First-principles data

formula & space group & system & theory & remark & result \\
\hline
Ag3SbS4 & Pmn21 & electrons & r2SCAN + SOC & The undoped crystal's own electrons and holes change the coefficient by 10 μV/K or more up to 10¹⁸ per cm³ at 900 K, and the second set's often at heavier doping and lower temperature too. Those values hang on the gap, and on giving electrons and holes the same relaxation time. r2SCAN usually makes a gap too narrow. HSE06 gives these bands a gap of 1.20 eV & Seebeck coefficient α for a doping density of 1e+18/cm³ at 900 K -251 μV/K; Seebeck coefficient α for a doping density of 1e+19/cm³ at 900 K -209 μV/K; Seebeck coefficient α for a doping density of 1e+20/cm³ at 900 K -88 μV/K \\
Ba3YScS6 & R-3c & electrons & HSE06 + SOC & - & Seebeck coefficient α for a doping density of 1e+18/cm³ at 900 K -721 μV/K; Seebeck coefficient α for a doping density of 1e+19/cm³ at 900 K -522 μV/K; Seebeck coefficient α for a doping density of 1e+20/cm³ at 900 K -323 μV/K; Seebeck coefficient α for a doping density of 1e+21/cm³ at 900 K -112 μV/K \\
CuIrSiS4 & Imma & holes & HSE06 + SOC & - & Seebeck coefficient α for a doping density of 1e+18/cm³ at 900 K 807 μV/K; Seebeck coefficient α for a doping density of 1e+19/cm³ at 900 K 609 μV/K; Seebeck coefficient α for a doping density of 1e+20/cm³ at 900 K 411 μV/K; Seebeck coefficient α for a doping density of 1e+21/cm³ at 900 K 215 μV/K \\
strontium zincate (SrZnO$_2$) & Pnma & p-type transport & HSE06 + SOC & - & Seebeck coefficient α for a doping density of 1e+18/cm³ at 900 K 802 μV/K; Seebeck coefficient α for a doping density of 1e+19/cm³ at 900 K 603 μV/K; Seebeck coefficient α for a doping density of 1e+20/cm³ at 900 K 405 μV/K; Seebeck coefficient α for a doping density of 1e+21/cm³ at 900 K 211 μV/K \\
SrCa(O2)2 & C2 & holes & HSE06 + SOC & - & Seebeck coefficient α for a doping density of 1e+18/cm³ at 900 K 810 μV/K; Seebeck coefficient α for a doping density of 1e+19/cm³ at 900 K 612 μV/K; Seebeck coefficient α for a doping density of 1e+20/cm³ at 900 K 416 μV/K; Seebeck coefficient α for a doping density of 1e+21/cm³ at 900 K 236 μV/K \\
SrTiGe$_2$O$_7$ & C2 & p-type transport & r2SCAN + SOC & - & Seebeck coefficient α for a doping density of 1e+18/cm³ at 900 K 832 μV/K; Seebeck coefficient α for a doping density of 1e+19/cm³ at 900 K 634 μV/K; Seebeck coefficient α for a doping density of 1e+20/cm³ at 900 K 436 μV/K; Seebeck coefficient α for a doping density of 1e+21/cm³ at 900 K 241 μV/K \\
zirconium oxyphosphate (Zr$_2$O(PO$_4$)$_2$) & Cmce & p-type transport & r2SCAN + SOC & - & Seebeck coefficient α for a doping density of 1e+18/cm³ at 900 K 829 μV/K; Seebeck coefficient α for a doping density of 1e+19/cm³ at 900 K 631 μV/K; Seebeck coefficient α for a doping density of 1e+20/cm³ at 900 K 433 μV/K; Seebeck coefficient α for a doping density of 1e+21/cm³ at 900 K 237 μV/K \\
barium phosphide (BaP$_{10}$) & Cmc2$_1$ & CB electrons & r2SCAN + SOC & - & Seebeck coefficient α for a doping density of 1e+18/cm³ at 900 K -752 μV/K; Seebeck coefficient α for a doping density of 1e+19/cm³ at 900 K -559 μV/K; Seebeck coefficient α for a doping density of 1e+20/cm³ at 900 K -361 μV/K; Seebeck coefficient α for a doping density of 1e+21/cm³ at 900 K -163 μV/K \\
La$_2$NCl$_3$ & Ibam & CB electrons & r2SCAN + SOC & - & Seebeck coefficient α for a doping density of 1e+18/cm³ at 900 K -761 μV/K; Seebeck coefficient α for a doping density of 1e+19/cm³ at 900 K -562 μV/K; Seebeck coefficient α for a doping density of 1e+20/cm³ at 900 K -365 μV/K; Seebeck coefficient α for a doping density of 1e+21/cm³ at 900 K -171 μV/K \\
Ca$_2$SeS & P4/nmm & CB electrons & r2SCAN + SOC & - & Seebeck coefficient α for a doping density of 1e+18/cm³ at 900 K -643 μV/K; Seebeck coefficient α for a doping density of 1e+19/cm³ at 900 K -445 μV/K; Seebeck coefficient α for a doping density of 1e+20/cm³ at 900 K -252 μV/K; Seebeck coefficient α for a doping density of 1e+21/cm³ at 900 K -93 μV/K \\
potassium lithium telluride (KLiTe) & P4/nmm & CB electrons & HSE06 + SOC & - & Seebeck coefficient α for a doping density of 1e+18/cm³ at 900 K -468 μV/K; Seebeck coefficient α for a doping density of 1e+19/cm³ at 900 K -275 μV/K; Seebeck coefficient α for a doping density of 1e+20/cm³ at 900 K -117 μV/K \\
Ag$_2$HgSiSe$_2$S$_2$ & C2 & p-type transport & HSE06 + SOC & - & Seebeck coefficient α for a doping density of 1e+18/cm³ at 900 K 718 μV/K; Seebeck coefficient α for a doping density of 1e+19/cm³ at 900 K 524 μV/K; Seebeck coefficient α for a doping density of 1e+20/cm³ at 900 K 328 μV/K; Seebeck coefficient α for a doping density of 1e+21/cm³ at 900 K 154 μV/K \\